Calculated properties

amorphous InGaZnO4 cooled from the melt at 270 K/ps, Ga atom (bonded to 4 O; 3.25 Å from the defect) at an O vacancy holding two H (charge 0; as two H on metals; the missing O was bonded to 2 In, 1 Ga and 1 Zn; nearest metals Ga at 1.8 Å, In at 2.2 Å, In at 2.3 Å, Zn at 2.3 Å and In at 3.6 Å) by DFT-r2SCAN (remark: not checked against measurements; a learned potential made the glass; with the core hole its sign may differ) -> ΔEB(Ga 1s, initial state) with respect to the pristine-film Ga average 0.36 eV, Ga 1s BE shift (initial state only, same atom, defective minus pristine) 0.32 eV